TaW5 (C2/m), (100) surface, 14.3 Å film by DFT (PBEsol) => work function 4.3 eV